First-principles data

Calculations on monoclinic RbZrCl5 (rubidium zirconium chloride) in C2/m (compare: mixture) with RPBE yield an electronic band gap from the Hammer–Hansen–Nørskov (RPBE) functional of 3.08 eV.